HSE06 predicts that a (110)-oriented surface of cesium potassium rhodium fluoride Cs2KRhF6 [Fm-3m, cubic] (12.7-Å-thick slab) has a mean nearest-neighbor separation of 2.241 Å, a distance between the top and bottom atomic planes of the slab of 12.05 Å and a closest atom–atom distance of 1.950 Å.
GLLB-SC predicts that HfZr3S8 [P2/m] (remark: doubtful) has an electron effective mass of 0.72 m_e.
PBEsol predicts that BaIrO3 [C2/c] has a ΔHf of -1.7 eV atom⁻¹.
PBEsol gives a (001) slab of zirconium germanide ZrGe3 (~10 Å thick, outermost Zr replaced by Hf) a mean nearest-neighbor separation of 2.573 Å, an out-of-plane distance between the outermost atoms of 7.834 Å and a distance from a substituent to the closest unsubstituted atom of the slab of 2.711 Å.
PBEsol predicts that a neutral Ni-on-Ru antisite in MgRuNiGa [F-43m] (32-atom cell) has an electronic density of states near the Fermi level (within about 0.4 eV) of 0.422 states/eV per atom.
LDA predicts that S at the Te position (STe) (3-fold site) in molybdenum telluride Mo3Te4 [R-3, rhombohedral] (1/16 substitution) (remark: doubtful: it includes the strain energy of another functional's geometry) has a substitution energy E_sub of -1.0 eV.
HISS gives the (110) surface of Rb2Cd2SSe2 [C2/m] (4.1 Å film) a computed smallest valence-to-conduction band gap at the same k-point of 3.308 eV.
HSE06 predicts that intermetallic Mg6PtGa2 [P-62m, hexagonal] has a computed band gap of 0.0 eV.
r2SCAN predicts that a (0001) film of IrZn2Ge (about 8 Å thick (on the ordered crystal's own axes)) has a work function Φ of 3.9 eV.
r2SCAN gives the vanadium molybdenum germanide V2MoGe2 [P4/mbm, tetragonal] a computed band gap of 0.0 eV.
r2SCAN+SOC predicts that a neutral Pd-site vacancy (VPd) in barium lanthanum palladium arsenide BaLaPd2As2 [P-3m1, trigonal] (24-atom supercell, referenced to the pure elements) (remark: doubtful: it includes the strain energy of another functional's geometry) has a formation energy E_f of 1.1 eV.
PBE0 predicts that K at the Sr position (KSr) in LiSrBO3 [P2_1/c, monoclinic] (1/4 substitution) has a computed E_LUMO − E_HOMO of 0.000 eV, a net spin magnetic moment per cell of 1 μB and a maximum site-projected spin moment of 0.220 μB.